| crystal | space group | method | remark | formation energy referenced to the P3m1 phases of InGaSb$_{2}$ and InAlSb$_{2}$ [meV/atom] |
|---|---|---|---|---|
| In$_{3}$Al$_{2}$GaSb$_{6}$ | P31m, No. 157 | PBEsol+D3 | doubtful: it includes the strain energy of another functional's geometry | 1.503 |